Calculated properties

- Ni6In2N (space group P4/mmm): r2SCAN+rVV10 DOS within ~0.4 eV of EF 0.707 states/eV per atom
- ordered Hf0.5Ti0.5Al2 (space group F-43m), neutral missing Ti atom, periodic cell with 48 atoms: DFT-r2SCAN DOS within ~0.4 eV of EF 0.376 states/eV per atom